Formula  System  Method  Remark  Shortest Ta-Cl distance (center to ligand) [Å]  Longest Ta-Cl distance (center to ligand) [Å]  Ta-N distance [Å]  Smallest Cl-Ta-Cl angle [degrees]  Largest Cl-Ta-Cl angle [degrees]  Smallest Cl-Ta-N angle [degrees]
gaseous TaCl4(NiPr2)⁺  doublet, cation of: tetrachloro(diisopropylamido)tantalum  ωB97X-D3(BJ)  the ion is at best metastable  2.226  2.296  2.167  97  157  78